Mo3MnInSnC2 (P3m1), 2 + 2 superlattice
functional: r²SCAN
average DOS within approximately ±0.4 eV of the Fermi level: 0.575 states/eV per atom
spin polarisation near the Fermi level: -16.14 %
largest local magnetic moment (spin contribution): 2.616 Bohr magnetons